crystal  space group  method  remark  result
auric selenide  C2/c, no. 15  r2SCAN+rVV10  elastically unstable  elastic constant C46 11.1 GPa
La3Zn2Ga4  C2/m  r2SCAN meta-GGA  -  elastic constant C46 -3.7 GPa
WP4O13  P-1  r2SCAN+rVV10  -  elastic constant C24 4.6 GPa; elastic constant C25 -1.6 GPa; elastic constant C26 -14.0 GPa; elastic constant C34 -3.4 GPa; elastic constant C35 -1.6 GPa; elastic constant C36 -11.2 GPa
titanium monosulphide  Pnma, no. 62  r2SCAN meta-GGA  -  elastic constant C44 72.5 GPa; elastic constant C55 121 GPa; elastic constant C66 137 GPa
MgSc3Zr2N6  C2/m  r2SCAN meta-GGA  -  elastic constant C44 154 GPa; elastic constant C55 167 GPa; elastic constant C66 175 GPa; elastic constant C15 -7.9 GPa; elastic constant C25 3.4 GPa; elastic constant C35 3.2 GPa
B4CrNb  P6/mmm, no. 191  r2SCAN meta-GGA  -  elastic constant C11 629 GPa; elastic constant C12 97.4 GPa; elastic constant C13 130 GPa; elastic constant C33 349 GPa; elastic constant C44 196 GPa
YScPdPt  Amm2  r2SCAN meta-GGA  -  elastic constant C11 156 GPa; elastic constant C12 87.2 GPa; elastic constant C13 99.8 GPa; elastic constant C22 125 GPa; elastic constant C23 77.5 GPa; elastic constant C33 175 GPa
N4ScTi3  Cmmm, no. 65  r2SCAN meta-GGA  -  elastic constant C11 526 GPa; elastic constant C12 131 GPa; elastic constant C13 167 GPa; elastic constant C22 567 GPa; elastic constant C23 128 GPa; elastic constant C33 523 GPa
AuBaNiSn2  P4/nmm, no. 129  r2SCAN meta-GGA  -  elastic constant C11 117 GPa; elastic constant C12 34.4 GPa; elastic constant C13 59.0 GPa; elastic constant C33 108 GPa; elastic constant C44 29.2 GPa; elastic constant C66 24.9 GPa
silver lead diphosphate  P-1, no. 2  r2SCAN meta-GGA  -  elastic constant C11 68.1 GPa; elastic constant C12 24.2 GPa; elastic constant C13 33.1 GPa; elastic constant C22 88.9 GPa; elastic constant C23 31.4 GPa; elastic constant C33 56.7 GPa
Y4ScAg3  Pmmm  r2SCAN meta-GGA  -  elastic constant C44 11.7 GPa; elastic constant C55 29.0 GPa; elastic constant C66 30.9 GPa
C4H16B2N2  P-1  r2SCAN+rVV10  -  elastic constant C44 7.9 GPa; elastic constant C55 4.5 GPa; elastic constant C66 7.6 GPa; elastic constant C14 0.1 GPa; elastic constant C15 0.2 GPa; elastic constant C16 -1.6 GPa
Co5Nb  F-43m, no. 216  r2SCAN meta-GGA  -  elastic constant C11 292 GPa; elastic constant C12 162 GPa; elastic constant C44 66.9 GPa
O2Sb2Se3Sr2  C2/m, no. 12  r2SCAN meta-GGA  -  elastic constant C44 18.7 GPa; elastic constant C55 32.2 GPa; elastic constant C66 11.3 GPa; elastic constant C15 6.9 GPa; elastic constant C25 8.7 GPa; elastic constant C35 10.7 GPa
calcium hafnium oxide  Imma, no. 74  r2SCAN meta-GGA  -  elastic constant C44 85.0 GPa; elastic constant C55 102 GPa; elastic constant C66 90.0 GPa
F2NiO6S2  P-3, no. 147  r2SCAN+U+rVV10  -  elastic constant C15 0.1 GPa